First-principles data

Li3PO4 (Pnma), +2% biaxial strain in the (010) plane; DFT-PBEsol; energy relative to the unstrained structure: 2.760 meV per atom; mean in-plane normal stress in the tension-positive convention: 2.250 GPa
CsCuBr3 (P63/mmc); MACE-MPA-0 (machine-learned potential); E_f: -1.04 eV/atom